{"compound": "CuAgS", "space_group": "#62", "system": "Co replacing Cu, in the growth that favours it most", "method": "r²SCAN with HSE06 band edges", "formation energy at the VBM for charge state +1 [eV]": 0.76, "formation energy at the VBM for charge state 0 [eV]": 1.17, "formation energy at the VBM for charge state -1 [eV]": 2.54, "formation energy at the VBM for charge state -2 [eV]": 4.48}
{"compound": "m-ZrO2", "system": "complex of Ge replacing Zr and a Zr monovacancy", "method": "r2SCAN meta-GGA", "remark": "the host may rearrange around Ge_Zr–v_Zr(0); the host may rearrange around v_Zr(0); v_Zr can rearrange into a lower defect", "binding energy of the complex for (Ge_Zr-V_Zr)^{0} from Ge_Zr^{0} + V_Zr^{0} (isolated defects minus complex) [eV]": 0.68}